Calculated properties

Formula	Space group	Method	Remark	E_f [eV per atom]
BaSr3O8	Immm	SevenNet-l3i5+D3(BJ) (machine-learned potential)	-	-1.97
Ag4In	R-3m	DFT (LDA)	doubtful: it includes the strain energy of another functional's geometry	0.06
HfZr2Tl6Ga3	Fmmm	hybrid DFT (HSE06)	-	-0.04
HfTa2Zr3GaBi2	Amm2	DFT-PBEsol	-	-0.28
CaNi3PdGa6	Amm2	DFT (r2SCAN)	-	-0.46
Ta2Nb4CN5	C2/m	hybrid DFT (HSE06)	doubtful: it includes the strain energy of another functional's geometry	-1.15
GaAlN2	Cm	DFT-PBEsol	-	-1.07
Ti2CuAl4	R3m	WC	doubtful: it includes the strain energy of another functional's geometry	-0.10
K8Na3Tl13	R-3m	DFT (r2SCAN)	-	-0.19
Sc2RuNi	P4/mmm	BEEF-vdW	doubtful: it includes the strain energy of another functional's geometry	-0.60
Y3PtZn3Si2	P-62m	hybrid DFT (HSE06)	doubtful: it includes the strain energy of another functional's geometry	-0.87
In5Sb3S3	Pmm2	PET-OMat-S (machine-learned potential)	-	-0.26